Computed values

According to r²SCAN+rVV10, the reaction Ga-O + H2 → Ga-H + H-O of one molecule with one Ga-O bond in a-InGaZnO4 (at one 1.89 Å bond picked for a low transition state, with the attacked Ga bonded to 5 O, and the leaving O to 2 Ga and 1 Zn at angles of 96° and 149° to the bond, at the transition state) (remark: a learned potential made the glass; other bonds change too; reducing the cations instead may be far more favourable; the attacked bond doesn't fully break) has a partial charge of the attacked gallium from Bader analysis of 1.92 e, a net Bader charge on the departing O of -1.21 e, a partial charge (Bader) on the attacking H of the molecule of -0.30 e and a transferred-H Bader charge of 0.27 e. According to r²SCAN+rVV10, the reaction Ga-O + H2O → Ga-OH + H-O of one molecule with one Ga-O bond in a-Ga2O3 (at one 1.84 Å bond picked as typical, with the attacked Ga bonded to 4 O, and the leaving O to 3 Ga at angles of 114° and 114° to the bond, in the product) (remark: a learned potential made the glass; other bonds change too; the attacked bond doesn't fully break) has a partial charge of the attacked gallium from Bader analysis of 1.99 e, a net Bader charge on the departing O of -1.31 e, a net Bader charge on the reacting molecule's O of -1.32 e and a transferred-H Bader charge of 0.64 e.